r2SCAN + T-matrix and Boltzmann transport predicts that bismuth on the gallium site in gallium(III) nitride (GaN) (charge state +2, free-carrier scattering neglected, defect concentration 1 × 10²⁰ cm⁻³, directionally averaged) (remark: this method missed its lab check on dopants that give free carriers) has a LTC at 300 K with the defect modelled solely by its mass difference ΔM of 105 W/m·K.
DD-PBE0 on HSE06 geometries predicts that a defect pair of indium on the hafnium site and aluminum on the hafnium site in monoclinic hafnium dioxide (P2_1/c, #14) (charge -1, spin 1/2, about C1 symmetry, nucleus: Hf with 7 O at 2.04 to 2.25 Å, 6.69 Å from the atom with the most spin) (remark: this charge is never the stable one) has a site spin magnetisation (Voronoi-cell integration) of 0.000 electrons.
r2SCAN ΔSCF on r2SCAN+rVV10 geometries gives a C atom (in C5HF6O2; bonded to O and 2 C; one of 2 alike) of reacted hexafluoroacetylacetone (enol) (split into C5HF6O2 (on Ti) and H (on O)) on bare, unpassivated (101) surface of the anatase polymorph of TiO2 (areal coverage of 0.86 per square nanometer) (remark: not checked against measurements; other products may be lower; less sure, as electrons probably drifted into a level that the hole pulls down) a core-level C 1s binding-energy shift (relative to C bonded to O and 2 C in gaseous Hhfac, a mean over 2 such atoms) of -1.49 eV and a final-state (screening) part of the C 1s shift (relative to C bonded to O and 2 C in gaseous Hhfac, a mean over 2 such atoms) of -1.55 eV.
rev-vdW-DF2 predicts that the reaction Al(C2H5)2(MeCp)* → Al(C2H5)2* + (MeCp)* on Al-terminated D023-ZrAl3(110) (remark: this method missed its lab check; a reactant or product has no intact minimum) has an energy barrier for the surface reaction from the adsorbed initial state of 0.24 eV and an Ea,app (from the gas-phase reactant) of -0.97 eV.
r2SCAN+rVV10//rev-vdW-DF2 gives Al(N(CH3)2)3I adsorbed on Al/Cu-terminated θ-CuAl2(101) (remark: the same calculation in rev-vdW-DF2 missed its lab check) a ΔEf (vs. Al(s), CH4(g), NH3(g), HI(g), H2(g)) of 1.59 eV.
LAK ΔSCF on r2SCAN geometries gives an In atom (with a share of the trapped electrons; neighbours O at 2.16, 2.26, 2.28 and 2.29 Å; nearest metal In at 2.86 Å; 1.73 Å from the defect) at an O vacancy with one H 2.1 Å away (charge -1; as H on metal; the missing O was bonded to 3 In; the metals nearest to the vacant site are In at 1.7 Å, In at 1.8 Å, In at 2.2 Å, In at 3.6 Å and In at 3.9 Å) in amorphous In-Zn mixed oxide with a molar In-to-Zn ratio of 5:1 (remark: not checked against measurements; a learned potential made the glass; the structure isn't a minimum in HSE06; metals trap two of the electrons, and in HSE06 such forms are almost never as stable as charge +1; without the cell's charged background, about 0.2 eV higher per unit of positive charge) a ΔBE(In 3d) relative to the In mean in the defect-free film of 0.09 eV.
DFT-PBEsol gives off-center substitutional O at the Ni site in Ni2Al3 (P-3m1, #164) (remark: not checked against measurements; a lower pair with a displaced host atom isn't counted) a formation energy relative to the most stable O site in the extreme Ni-rich limit, where a native defect has zero formation energy of 0.27 eV.
rev-vdW-DF2 gives the band of the O-H stretch of hydrogen-bonded OH bonded to Si (the higher in wavenumber of 2 such; one mode per cell) at the reacting site after the step O-Hf(C5H5)(NMe2)2* → O-HfH(C5H5)(NMe2)* + MeN=CH2 (earlier: HfCp(NMe2)3 binds at O-H and loses NMe2 as HNMe2) on hydroxylated (101) face of α-cristobalite SiO2 with 4.9 OH nm⁻² present as single silanols (1.6 nm² per periodic cell) (remark: such values missed their lab check in r2SCAN+rVV10; the product may have lower forms) a vibrational frequency in the harmonic approximation of 3419 cm^-1.
r2SCAN on r2SCAN+rVV10 geometries gives one H2O molecule in non-crystalline GeS2 (single-cell bottleneck, center-to-nearest-atom distance 1.6 Å in the pristine glass, closest approach 2.27 Å between H and S) (remark: not checked against measurements; a learned potential made the glass; a lower path may be missing) an overall permeation barrier along the optimal minimum-energy path (MEP) through the glass, referenced to the isolated gas species of 0.20 eV and a migration barrier from the lowest-energy site to the highest saddle point on the most favorable path through the glass of 0.85 eV.
TASK on r2SCAN+rVV10 geometries gives γ-InSe (R3m) with 6.25 at.% of the Se sublattice occupied by As (1.1×10^21 cm^-3) (bulk layered crystal, periodic neutral dopants, site beside 3 In (lower half of its layer, along z), undoped r2SCAN+rVV10 lattice, site symmetry 3m, no SOC) (remark: the same calculation in HSE06 missed its lab check; another form is close in energy, and other methods may prefer it; the mass is rough, as the band is strongly mixed) a m*h,opt of 0.696 m₀ and a bare plasma frequency ωp of 1.45 eV.
r2SCAN ΔSCF gives a metal with a share of the trapped electrons at an O vacancy holding one H (charge -1; with two electrons trapped on metals) in amorphous In-Ga-Zn oxide (In:Ga:Zn = 1:4:1) (remark: not checked against measurements; a learned potential made the glass; without the cell's charged background, about 0.2 eV higher per unit of positive charge; some sites may ionize in a larger cell; some sites include a lasting rearrangement of the glass; most sites are probably less stable than at charge +1) a maximum ΔEB(Zn 2p) over 4 Zn-occupied sites, referenced to the mean for Zn in the defect-free film of 0.40 eV.
HSE06 on r2SCAN geometries gives a Ga atom (bonded to 4 O; to 5 O without the defect; 3.49 Å from the defect) at interstitial H (charge -1; as a hydroxyl; nearest metals Ga at 2.6 Å, In at 2.6 Å, In at 2.6 Å, Ga at 3.1 Å and In at 3.2 Å) in amorphous In-Ga oxide (In:Ga = 1:1) (remark: such values missed their lab check; a learned potential made the glass; it may ionize in a larger cell; metals trap two of the electrons, and in HSE06 such forms are almost never as stable as charge +1; includes a lasting rearrangement of the glass) a C_Q(⁷¹Ga) of -22.2 MHz.
ωB97M-V/SMD//B3LYP-D4 predicts that the aqueous cleavage of the Zn-O bond of Zn(OH)(H2O)2-OZn(OH)(H2O)2 (a cluster model of an oxide of In, Ga, Zn or Sn, such as IGZO or ITO) by HF with H3O⁺ (route starting with metal binding of the new group, in 1 M pre-associated etchant with 3 extra explicit solvent waters) (remark: this method missed its lab check; the metal has fewer neighbors than in many solids, so may react far more easily than its film; the metal may hold too few waters; ωB97M-V's barriers on metals are below measured ones; forms with a further bridge, which can be much lower, were left out) has a Gibbs free energy barrier at 25 °C (largest rise from the reactants or any preceding minimum) of 33.8 kJ mol⁻¹ and a log10 of the pseudo-first-order Eyring rate constant per bond in s⁻¹ at 25 °C and 1 mol/L preassociated etchant of 6.9.
harmonic transition-state theory on rev-vdW-DF2 predicts that the formation of Mo(NH)I* and HI* from Mo(HI)(NH)I* on the Mo/N-terminated (001) facet of β-phase Mo2N (remark: this method missed its lab check on barriers; the program warned about an electronic state) has a 200 °C forward rate constant, log10(k/s⁻¹) of 12.4, a 300 °C forward rate constant, log10(k/s⁻¹) of 12.5, a 400 °C forward rate constant, log10(k/s⁻¹) of 12.5 and a log10 of the backward rate constant in site⁻¹ s⁻¹ at 300 °C and unit coverages of 9.1.
PBEsol on HSE06 geometries predicts that manganese on the zirconium site in monoclinic zirconium oxide (P2_1/c, #14) (charge 0, spin 3/2, about C1 symmetry, nucleus: Zr with 7 O at 2.06 to 2.28 Å, 3.3 Å from the atom with the most spin) (remark: hardly checked against measurements for such a metal; the isotropic part is numerically unsure by about 3 MHz; the isotropic part lacks core polarization) has a ⁹¹Zr isotropic hyperfine coupling constant of -4.19 MHz.
r2SCAN with semicore states gives an In atom (bonded to 5 O at 2.08 to 2.24 Å) in amorphous In-Ga mixed oxide with a molar In-to-Ga ratio of 1:2 (non-defective cell, melt-quench realization 5) (remark: such values missed their lab check, which had only other elements; a learned potential made the glass) a ¹¹⁵In NMR quadrupolar coupling parameter C_Q of -148 MHz.